Calculations on the (20-23) facet of Ti4SiN2 in P6_3/mmc with r²SCAN yield a surface energy per unit area of 1.95 J m-2.